First-principles data

r²SCAN with half a core hole predicts that an O atom (of a hydroxyl; neighbours Ga at 1.90 Å (which has 4 O), Zn at 2.04 Å (4 O), Zn at 2.26 Å (5 O); H at 1.011 Å; 1.01 Å from the defect) at interstitial H (charge +1; as a hydroxyl; nearest metals Zn at 2.3 Å, Zn at 2.5 Å, Ga at 2.6 Å, Zn at 2.8 Å and Zn at 2.9 Å) in amorphous Ga-Zn oxide (Ga:Zn = 1:2) (1 eV broadening, energy scale calibrated to ZnO's measured peak) (remark: such values missed their lab check; a learned potential made the glass) has a X-ray absorption onset E_onset at the O K edge (0.25 Mb criterion) of 533.53 eV, a centroid energy of the O K-edge absorption spectrum between 528 and 548 eV of 540.39 eV, a 1st peak energy in O K-XANES (of 3 peaks) of 537.2 eV, an O K-edge XAS peak position (peak 2 of 3) of 542.2 eV and a hν at O K-edge XAS peak 3 of 3 of 546.6 eV. ωB97M-V//r²SCAN+rVV10 gives the ligand transfer F* + SiCl(CH3)3 → Cl* + SiF(CH3)3, which hands Cl to a top Hf atom (originally bonded to 5 F and 3 O) on fluorinated m-HfO2(-111) with 18.3 F/nm² (lateral cell area of 1.31 nm²) (remark: r2SCAN+rVV10 missed its lab check on barriers; a lower path may exist; a surface atom is also pulled from its site; the starting site has a lower form; the surface is metastable, as it has a lower form) a forward activation barrier starting from the adsorbed reactant of 1.49 eV, an ETS − E_separated reactants of 0.84 eV, a backward barrier from the adsorbed product state of 0.68 eV and an overall barrier including desorption (largest rise from any state to a later one) of 1.49 eV. LAK on r²SCAN geometries gives an O atom (bonded to 1 In, 1 Ga and 1 Zn; to 1 In, 1 Ga and 2 Zn without the defect; 3.44 Å from the defect) at interstitial H (charge -1; as H on metal; nearest metals Zn at 1.6 Å, In at 2.4 Å, Ga at 2.9 Å, In at 3.0 Å and In at 3.0 Å) in amorphous In-Ga-Zn-O (In:Ga:Zn = 4:1:1) (remark: such values missed their lab check; a learned potential made the glass; usually not the lowest form at this charge) a ¹⁷O quadrupolar coupling constant C_Q of 3.86 MHz. r2SCAN meta-GGA gives Li in an interstitial position (Li_i) in HfC (space group Fm-3m, no. 225) (remark: not checked against measurements) an E_sol(Li) vs. bulk Li of 3.57 eV. DD-PBE0 on HSE06 geometries gives the N-N pair (N_O–N_O) in monoclinic ZrO2 (space group P2_1/c, no. 14) (charge +1, spin 1/2, on the O site with 3 Zr at a mean 2.09 Å and the O site with 3 Zr at a mean 2.09 Å, about C1 symmetry, nucleus: Zr with 6 O at 2.06 to 2.29 Å and 1 N at 2.21 Å, 2.21 Å from the atom with the most spin) (remark: the isotropic part is numerically unsure by about 3 MHz; the isotropic part lacks core polarization) a ⁹¹Zr isotropic hyperfine coupling constant of 4.42 MHz. r2SCAN meta-GGA predicts that a Ga atom (bonded to 4 O at 1.78 to 1.92 Å) in amorphous Ga-Zn-O with Ga:Zn = 2:1 (pristine structure from quench run 6) (remark: such values missed their lab check; a learned potential made the glass) has a ⁷¹Ga quadrupole coupling constant (C_Q) of -29.6 MHz and a quadrupole asymmetry parameter η of 0.37. r²SCAN ΔSCF on r²SCAN+rVV10 geometries predicts that a C atom (in C2H7Cl2HfN2; bonded to 3 H and N; one of 2 alike) of the adsorbed product of the step O-HfCl3* + Me2NNH2 → O-HfCl2(NHNMe2)* + HCl (earlier: HfCl4 binds at O-H and loses Cl as HCl) on hydroxylated α-cristobalite SiO2(101) (single silanols, 4.9 OH/nm²) (at a coverage of 0.61/nm²) (remark: its lab check passed, but had no case like this; the product may have lower forms) has a C 1s binding energy (referenced to the vacuum level of the adsorbate-free surface, calibrated to one measured line) of 290.89 eV. HSE06 on r²SCAN geometries predicts that an In atom (bonded to 5 O; 3.79 Å from the defect) at interstitial H (charge -1; as H on metal; nearest metals Ga at 1.6 Å, In at 2.1 Å, Ga at 3.0 Å, Ga at 3.1 Å and Ga at 3.4 Å) in amorphous In-Ga-O with In:Ga = 2:1 (remark: such values missed their lab check, which had only other elements; a learned potential made the glass; usually not the lowest form at this charge; the sign means little, as η is near 1) has a C_Q(¹¹⁵In) of -347 MHz. harmonic transition-state theory on RPBE//rev-vdW-DF2 predicts that the reaction MoO2F2* → MoO2F* + F* on Mo(110) precovered with 10.7 O per nm² (1.12 nm² cell) (remark: the layer has a lower arrangement that the search missed; the layer rearranges into a higher form than its reference, and a lower one may exist) has a base-10 logarithm of the reaction probability per incident gas molecule at 300 °C, if not blocked by the layer of -2.3. r²SCAN with HSE06 band edges predicts that Se on O's site in ZrSiO4 (space group I41/amd) (remark: such peaks were too low in GaN) has an emission peak energy for radiative electron capture in charge state +3 of 3.34 eV. HSE06 ΔSCF on r²SCAN+rVV10 geometries predicts that a C atom (in C7H11NZr; bonded to H, 2 C and Zr; one of 5 alike) of the adsorbed product of the step O-H* + O-Zr(C5H5)(NMe2)2* → (O)2Zr(C5H5)(NMe2)* + HNMe2 (earlier: ZrCp(NMe2)3 binds at O-H and loses NMe2 as HNMe2) on amorphous InGaZnO4 bearing 6.9 OH groups per square nanometer (at a coverage of 0.86/nm²) (remark: its lab check passed, but had no case like this; one small patch, and a learned potential made the glass; the surface is metastable, as it has a lower form; the product may have lower forms) has a C 1s binding energy (referenced to the vacuum level of the adsorbate-free surface, calibrated to one measured line) of 290.12 eV. HSE06 hybrid DFT gives Be on Ga's site next to interstitial F in wurtzite GaN (space group P63mc) (charge -1, spin 1/2, about Cs symmetry, nucleus: Be with 1 F at 1.54 Å and 3 N at 1.80 to 1.82 Å, part of the defect, 3.12 Å from the atom with the most spin) a smallest in absolute value of the three ⁹Be principal hyperfine couplings of -0.30 MHz, a principal ⁹Be hyperfine coupling of middle magnitude of 1.04 MHz and a largest-magnitude principal ⁹Be hyperfine value of 1.27 MHz. r2SCAN meta-GGA gives a-In-Ti-O (In:Ti = 5:1) containing an H_i defect (q = +1, H attached to an O that binds Ti at 2.11 Å, In at 2.22 Å and In at 2.32 Å, with the second-nearest O 1.58 Å from H) (remark: a learned potential made the glass; this method's wavenumbers just missed their lab check) a ν_O-H (harmonic) of 3012 cm⁻¹, a d(O–H) of 0.999 Å and a Bader net charge on hydrogen of 0.61 e. r²SCAN+rVV10 gives h-BN-like ZnO with 4.17% Hf and 4.17% compensating vacancies on the cation sublattice, constrained to be planar (unstressed, disorder represented by a single Zn44Hf2O48 quasirandom cell) an effective number of nearest neighbors of Zn of 4.3, a d_mean(Zn), bond length of 2.019 Å, an effective number of nearest neighbors of Hf of 4.5, a d_mean(Hf), bond length of 2.002 Å, an effective number of nearest neighbors of O of 4.2 and a d_mean(O), bond length of 2.019 Å. PBEsol on rescaled r²SCAN geometries gives an extra C atom in amorphous Ru70Ta30 (in one cell, at the highest saddle of the easiest endless path, with nearby atoms Ru 1.97, Ru 2.05, Ru 2.08, Ta 2.13, Ru 2.15, Ru 2.36 Å away, without zero-point energy) (remark: not checked against measurements; for H in metallic glasses such barriers are mostly above the measured ones; a learned potential made the glass) an activation energy of permeation per atom, from diamond of 1.08 eV and a diffusion energy barrier of 1.07 eV. ωB97X-D3(BJ) gives the protonolysis reaction AlCl3(g) + PH3(g) → Al(PH2)Cl2(g) + HCl(g) an interatomic distance R(Al-P) of the newly created bond in the first product of 2.28 Å, a BO_Mayer(Al–P) of the new bond in product 1 of 1.15, a q_Hirshfeld(Al) in product 1 of 0.47 e, a length of the newly formed H–Cl bond in the second product of 1.28 Å and a Mayer bond index for the H-Cl bond formed in the second product of 0.99. r2SCAN meta-GGA gives a Zn atom (neighbours O at 1.95, 1.96, 2.05 and 2.18 Å; H at 1.83 Å; nearest metal Zn at 2.76 Å; 1.83 Å from the defect) at an O vacancy with one H 4.6 Å away (charge -1; as H on metal; the missing O was bonded to 3 In and 1 Zn; the metals nearest to the vacant site are In at 1.7 Å, In at 2.3 Å, In at 2.5 Å, In at 2.5 Å and Zn at 3.5 Å) in amorphous In-Zn-O with In:Zn = 1:1 (remark: not checked against measurements; a learned potential made the glass; it may ionize in a larger cell; metals trap two of the electrons, and in HSE06 such forms are almost never as stable as charge +1; without the cell's charged background, about 0.2 eV higher per unit of positive charge; with the core hole its sign may differ) an initial-state zinc 1s core-electron binding energy minus its mean value in the film without defects of 0.15 eV and an initial-state zinc 1s core-electron binding energy minus that of the same atom without the defect of 0.21 eV. HISS predicts that an S-decorated N vacancy near the SiO2/Si3N4 interface (at a depth of 1.1 Å in amorphous SiO2 from interface 1) (remark: one site in one model; a metastable level in HSE06; the same calculation in HSE06 missed its lab check) has a defect level (+1/0) above EV of a-Si3N4 of 3.22 eV and a defect level (0/-1) above EV of a-Si3N4 of 3.30 eV. B3LYP-D4/C-PCM gives the first transition state in the aqueous cleavage of the Ge-O bond of Ge(OH)3-OSiH3 (a cluster model of SiGe's oxide) by F⁻ (1 further explicit water, etchant at 1 mol/L, associative path; at this point: Ge-F forms) a length of the Ge–O bond to the leaving group of 1.779 Å, a magnitude of the imaginary vibrational frequency of 97 cm⁻¹, a Ge···F distance for the bond being formed of 2.583 Å and a ∠(incoming group···central atom–leaving group) of 169 deg. rev-vdW-DF2 gives H/Al3Ta(110) (adatom, Al-terminated surface, preadsorbed C at 10.0 nm⁻²) (simulation cell of 1.4 nm² in the surface plane) (remark: the surface itself rearranges; the layer rearranges into a lower form than its reference; may include a further rebuilding of the surface) a change in surface work function after adsorption of -0.08 eV and a highest harmonic vibrational frequency of the adsorbate of 1214 cm⁻¹. CCSD(T) with measured sublimation enthalpies and rev-vdW-DF2's formation energy of the solid predicts that the reaction TiF4(g) + 6 SiH3Cl(g) → TiSi2(s) + SiF4(g) + 3 SiCl2(g) + 9 H2(g) has a ΔHr at 298 K of 1.72 eV. r²SCAN+rVV10//rev-vdW-DF2 gives F loss from SiFCH3* to give SiCH3* and F* on the Si-terminated (210) facet of HfSi (axis convention b < c < a) (remark: not checked against measurements) a reaction energy at infinite separation of the adsorbed species of 0.13 eV. LAK with a full core hole on r²SCAN geometries predicts that an O atom (neighbours Ga at 1.83 Å (which has 4 O), Ga at 1.84 Å (4 O), In at 2.27 Å (6 O)) in amorphous In-Ga-Zn-O (In:Ga:Zn = 2:2:1) (pristine, quenched model 8, 1 eV broadening, energies calibrated against the measured ZnO peak) (remark: not checked against measurements; a learned potential made the glass) has an O K-edge σ_abs at peak 1 of 4 of 0.78 Mb, a σ_abs at O K-edge peak 2 of 4 of 0.87 Mb, an oxygen K-edge X-ray absorption cross section at peak 3 of 4 of 0.81 Mb and a σ_peak (O K-edge, peak 4 of 4) of 0.43 Mb. RPBE predicts that I in an interstitial position (I_i) in Ni (space group Fm-3m, no. 225) (ferromagnetic, other low-energy site, I kicks out a host Ni atom and occupies its site, I coordinated by 12 Ni, host Ni displaced off lattice sites, 0.36 Å from the nearest ideal Ni site) (remark: rough, from a coarse k-mesh) has a relaxation volume of 32.8 Å^3. rev-vdW-DF2 predicts that a bilayer of H-WSeTe (Se-W-Te from the bottom) on H-WSeTe (Te-W-Se from the bottom) midway between AbA BaB and AbA CbC stacking (stacking order: bottom → top, anions: uppercase) (remark: not checked against measurements; sensitive to the choice of valence shells) has an energy measured from that of the AbA BaB registry of 22.86 meV per unit cell and a d_int (distance between the layers' facing atomic planes) of 3.253 Å. rev-vdW-DF2//r²SCAN+rVV10 gives the reaction O-H* + SiH2Cl2 → O-SiH2Cl* + HCl (first ligand exchange) on anatase TiO2(001) with a terminal hydroxyl coverage of 4.7 OH/nm² (1.28 nm² slab cell) (remark: not checked against measurements; other bonds change too) a ΔE_rxn from the separated reactants to the separated products of 0.07 eV. ωB97M-V/C-PCM//B3LYP-D4 gives the aqueous cleavage of the Si-C bond of Si(OH)F2-CH2SiH3 (a cluster model of SiC or SiCO) by HF with H3O⁺ (3 additional explicit water molecules, 1 M preassociated etchant, alternative associative pathway, not the lowest path found) (remark: this method missed its lab check) an overall free-energy barrier ΔG‡ (25 °C, largest climb from the reactants or any earlier minimum) of 165.2 kJ mol⁻¹. r2SCAN meta-GGA predicts that Ti at the coincidence interface of Ir(111) with N-terminated WC-type TaN(0001) (one solute atom per 1.02 nm², matched at 16:13 surface cells, rotated by 13.9°, TaN strained by 2.7% and 2.7%) (remark: not checked against measurements; an idealized interface, with no sites tried inside the TaN) has a minimum segregation energy over all sites, relative to a substitutional site in bulk Ir (negative if bound) of -1.13 eV. G0W0@ωB97X-D3(BJ)//ωB97X-D3(BJ) predicts that gaseous Hf(vinyl)4 (name: tetravinylhafnium) (remark: not checked against measurements) has an ionization energy of occupied level 1, counted from the highest, degenerate levels grouped of 9.6 eV, an ionization energy of occupied level 2, counted from the highest, degenerate levels grouped of 9.9 eV, an ionization energy of occupied level 3, counted from the highest, degenerate levels grouped of 10.4 eV, an ionization energy of occupied level 4, counted from the highest, degenerate levels grouped of 10.7 eV, an ionization energy of occupied level 5, counted from the highest, degenerate levels grouped of 13.6 eV and an ionization energy of occupied level 6, counted from the highest, degenerate levels grouped of 13.9 eV. LC-ωPBE-D3(BJ)/SMD//B3LYP-D4 predicts that the aqueous cleavage of the Ge-H bond of GeH3-H by acid hydrolysis with H3O⁺ (3 further explicit waters, etchant at 1 mol/L, direct path with no adduct) (remark: this method missed its lab check) has a ΔG(separated reactants → reactant complex) at 25 °C of 31.1 kJ mol⁻¹, a ΔGTS relative to the free reactants at 25 °C (Ge–O formed, Ge–H broken, 2 H transferred) of 150.4 kJ mol⁻¹ and a G_rel of the product complex (25 °C, reference: infinitely separated reactants) of 29.7 kJ mol⁻¹. r²SCAN on r²SCAN+rVV10 geometries predicts that a surface W atom (bonded to 10 W, and to I of the adsorbate; level with the adsorbate-free surface's top heavy atom; one of 2 alike) beside reacted HI (split into I (on W) and H (on W)) on bare W(110) slab (at a coverage of 0.88/nm²) (remark: other products may be lower) has a ground-state Bader charge of W of 0.04 e and a Q_Bader of W (final state, incl. core-hole charge) of -0.54 e. r2SCAN meta-GGA gives a substrate-free layer, 1.14 nm thick, parallel to the (110) plane of Cu (space group Fm-3m, no. 225) (9 layers of atoms, upper face decorated with ordered hydrogen adatoms at an areal density of 5.5 nm⁻²) (remark: this method missed its lab check on elements' work functions) an electron work function W, mean of the top and bottom sides of 4.71 eV.